DFT results

When fcc Ir symmetric tilt Σ5 (310)/[001] GB with H solute (one segregated atom for every 0.94 nm² of boundary) is calculated with RPBE (remark: the same calculation in r2SCAN missed its lab check), the segregation energy from an interstitial site in bulk Ir (negative if bound) (most stable site) is -0.73 eV.

We ran r²SCAN on H at the coherent interface of Ir(111) with Ru(0001) (one solute atom per 0.77 nm², matched at 1:1 surface cells, rotated by 0°, Ru strained by 0.5% and 0.5%) (remark: not checked against measurements; an idealized interface, with no sites tried inside the Ru) and found that its segregation energy from an interstitial site in bulk Ir (negative if bound) (most stable site) is -0.37 eV.